{"formula": "V2CS2", "sg": "P-3m1", "xc": "PET-OMat-S (machine-learned potential)", "remark": "doubtful: it includes the strain energy of another functional's geometry", "formation energy [eV per atom]": -0.78}
{"formula": "gallium vanadate", "sg": "Cmcm", "xc": "r2SCAN+rVV10", "formation energy [eV per atom]": -2.37}